A P_N center in rock-salt AlN (at the allowed chemical potentials that minimize its formation energy) was studied in r2SCAN with HSE06 band edges (remark: further charges may be stable), where its defect formation energy E^f for a mid-gap Fermi level equals 5.63 eV. The (11-20) surface of Sr14Sn3As12 (space group R3) (ending in As over Sr) was studied in r2SCAN+rVV10, where its work function φ equals 3.58 eV.